Simulation summary

Q: What does r2SCAN with semicore states give for a Zn atom (bonded to 4 O at 1.94 to 2.08 Å) in In-Ga-Zn oxide (amorphous, 2:1:2 metal atomic ratio) (non-defective cell, melt-quench realization 7) (remark: such values missed their lab check; a learned potential made the glass)?
A: The C_Q(⁶⁷Zn) is -26.7 MHz.